Calculated properties

monoclinic ScOF
functional: r2SCAN+rVV10
net magnetic moment μ: 0.00 μ_B/atom

β-Zn2P2O7 (C2/m)
functional: r2SCAN
net magnetic moment μ: 0.00 μ_B/atom

Nd$_{4}$HfTi$_{3}$O$_{14}$ (#166)
functional: r2SCAN
remark: 4f moments left out
net magnetic moment μ: 0.00 μ_B/atom

LiCuSb (#216)
functional: r2SCAN
net magnetic moment μ: 0.00 μ_B/atom

LiBiMgCl6 (R3)
functional: r2SCAN+rVV10
net magnetic moment μ: 0.00 μ_B/atom

BaZnO$_{2}$ (#62)
functional: r2SCAN
net magnetic moment μ: 0.00 μ_B/atom

KHf$_{2}$N$_{3}$ (#164)
functional: r2SCAN
net magnetic moment μ: 0.00 μ_B/atom

AlTeI (Pmmn)
functional: rev-vdW-DF2
net magnetic moment μ: 0.00 μ_B/atom

LaPd (#63)
functional: PBE
net magnetic moment μ: 0.00 μ_B/atom

K4Ca(CN2)3 (R-3m)
functional: HSE06
net magnetic moment μ: 0.00 μ_B/atom

Pr$_{3}$FeAl$_{3}$Si$_{2}$ (#189)
functional: r2SCAN
remark: 4f moments left out
net magnetic moment μ: 0.00 μ_B/atom

Pd$_{2}$GaAl (#148)
functional: r2SCAN
net magnetic moment μ: 0.00 μ_B/atom

BaU$_{2}$O$_{7}$ (#139)
functional: r2SCAN+rVV10
net magnetic moment μ: 0.00 μ_B/atom

SrRu$_{2}$Ge$_{2}$ (#139)
functional: r2SCAN
net magnetic moment μ: 0.00 μ_B/atom

pyrite-type NiS2 (Pa-3)
functional: PBE
net magnetic moment μ: 0.00 μ_B/atom

InNbTeO$_{5}$(TeO$_{3}$) (#29)
functional: r2SCAN
net magnetic moment μ: 0.00 μ_B/atom